Computed values

When the (100) face of MoPd₃ [I4/mmm] (3.8 Å thick film) is calculated with PBEsol, the work function is 5.1 eV. When the (010) face of Mg₂Pd₃Zn₄ [C2/m] (3.9 Å thick film) is calculated with PBEsol, the work function is 3.4 eV.